Calculated properties

As2PSn3 (#12)
functional: HISS
remark: doubtful: it includes the strain energy of another functional's geometry
E_mix (ref. SnP and SnAs, both C2/m): 1.5 meV/atom

GeSc2Te4 (R-3m), +0.5% biaxial strain in the (0001) plane
functional: rVV10
elastic strain energy: 0.365 meV/atom
average in-plane normal stress (+ tensile, − compressive): 0.389 GPa

CuK5O2Te (#123)
functional: DD-r2SCANH
calculated band gap Eg: 3.7 eV

Sn3S2Se (Cmcm)
functional: DFT-r2SCAN
crystallographic density Dx: 5.259 g cm⁻³
mean nearest-neighbour (NN) spacing: 2.685 Å
lattice parameter a: 5.924 Å
lattice parameter c: 5.905 Å
average Sn-site bond length (6 nearest neighbors): 2.980 Å